{"compound": "BaAg", "space_group": "Cmcm, No. 63", "method": "r2SCAN meta-GGA", "states at the Fermi level [per eV per atom]": 0.75}
{"compound": "Sc3Ag2Al7", "space_group": "R-3m, No. 166", "method": "r2SCAN meta-GGA", "states at the Fermi level [per eV per atom]": 0.39}
{"compound": "Hf2Ti4Ge3C3", "space_group": "C2/c, No. 15", "method": "r2SCAN meta-GGA", "states at the Fermi level [per eV per atom]": 0.40}
{"compound": "La8Ir4Ag", "space_group": "C2/m", "method": "r2SCAN meta-GGA", "states at the Fermi level [per eV per atom]": 0.73}